First-principles data

At the hybrid DFT (HSE06) level, Cs3BiF7 [Cm] shows a calculated minimum vertical gap between the valence and conduction bands of 1.48 eV and a calculated band gap with SOC of 1.38 eV.
At the r²SCAN+U level, MnGaNbO6 [P42nm] shows an rms thermal displacement of O atoms parallel to c at 298 K of 0.064 Å and a root mean square atomic displacement (O, ⊥ c, 298 K) of 0.072 Å.